Calculated properties

Si: the Si(001) surface with 3 Cl added and 2 Si removed, structure 308fe4 / r2SCAN / total energy change from the initial state: -0.45 eV